First-principles data

[r2SCAN+rVV10] CdCl2-type cadmium(II) bromide: electron density-of-states effective mass = 0.287 m0, lightest principal electron mass = 0.287 m0, effective electron mass mn* in the direction of largest mass = 0.306 m0, energy separation to the next conduction band at the CBM = 2.51 eV, density of states effective mass of holes mdh = 8.81 m0, mh* along the lightest direction = 0.867 m0
[r2SCAN+D4] GaTeCl (Pnnm): electron density-of-states effective mass = 1.44 m0, minimum energy separation to the next conduction band for states near the CBM = 0.00 eV, lightest principal electron mass = 0.20 m0, effective electron mass mn* in the direction of largest mass = 3.91 m0, energy separation to the next conduction band at the CBM = 0.14 eV, density of states effective mass of holes mdh = 0.75 m0
[r2SCAN+D4] CdZrBr6 (P-31c): electron density-of-states effective mass = 2.73 m0, minimum energy separation to the next conduction band for states near the CBM = 0.00 eV, lightest principal electron mass = 1.62 m0, effective electron mass mn* in the direction of largest mass = 20.56 m0, energy separation to the next conduction band at the CBM = 0.05 eV, density of states effective mass of holes mdh = 12.12 m0
[r2SCAN+rVV10] CsMnAuTe2 (Cmme): electron density-of-states effective mass = 0.65 m0, lightest principal electron mass = 0.54 m0, effective electron mass mn* in the direction of largest mass = 0.82 m0, energy separation to the next conduction band at the CBM = 0.19 eV, density of states effective mass of holes mdh = 2.17 m0, mh* along the lightest direction = 0.92 m0